According to DFT-PBEsol, the (100) surface plane of SnZrHf [No. 129] (4.1 Å thick film) has a DOS near EF (about ±0.2 eV) of 1.352 states/eV per atom.

According to HISS, the (110) surface of CoNiCu [P4mm] (5.2 Å film) has a DOS near EF (about ±0.2 eV) of 0.251 states/eV per atom, a spin polarisation in the vicinity of the Fermi level of 0.81 % and a maximum atom-resolved spin moment of 2.237 Bohr magnetons.

According to DFT (LDA), the (10-10) surface of Co2Ag [P-3m1] (9.1 Å film) has a DOS near EF (about ±0.2 eV) of 1.073 states/eV per atom, a spin polarisation in the vicinity of the Fermi level of -65.30 % and a maximum atom-resolved spin moment of 1.739 Bohr magnetons.

According to r2SCAN+rVV10, the (010) surface plane of NiPdTe [No. 62] (9.4 Å thick film) has a DOS near EF (about ±0.2 eV) of 0.576 states/eV per atom.

At the DFT-PBEsol level, the (001) surface plane of CoMo₅Nb₆ [No. 71] (6.7 Å thick film) shows a DOS near EF (about ±0.2 eV) of 1.208 states/eV per atom, a spin polarisation in the vicinity of the Fermi level of -2.73 % and a maximum atom-resolved spin moment of 1.203 Bohr magnetons.

According to DFT (LDA), the (010) surface plane of Ti₂Hf₃C₂N₃ [No. 44] (8.9 Å thick film) (remark: doubtful) has a DOS near EF (about ±0.2 eV) of 0.242 states/eV per atom.

According to DFT-PBEsol, Fe₂BaSi₂ [No. 139] has a DOS near EF (about ±0.2 eV) of 0.793 states/eV per atom, an isotropic shear modulus μ (Hill approximation) of 53.72 GPa, an E_VRH of 128.9 GPa, a C11 of 190.3 GPa, a C12 of 46.45 GPa and a C13 of 38.37 GPa.

According to HISS, a (110)-oriented slab of PtTi (ca. 8 Å thick, outermost platinum exchanged for palladium) has a DOS near EF (about ±0.2 eV) of 0.526 states/eV per atom.